Crystal; Case; Functional; Remark; Phonon frequency at the scattering resonance [THz]
4H-SiC; Co atom occupying a Si lattice site, 4H polytype, hexagonal (h) Si site, charge +1; PBEsol (partly with r2SCAN force constants) + T-matrix; "not checked against measurements; the defect's scattering is probably a little low; a weak resonance can come from the cell's size; from a small supercell, whose images affect the defect strongly"; 6.2